Computed values

the Fm-3m GeTe(110)/I41/amd HfSiO4(100) interface was studied in r2SCAN+rVV10, where its interface separation energy equals 0.694 J/m2, its shortest nearest-neighbour distance across the interface equals 2.06 Å and its interfacial dipole energy equals 0.139 eV.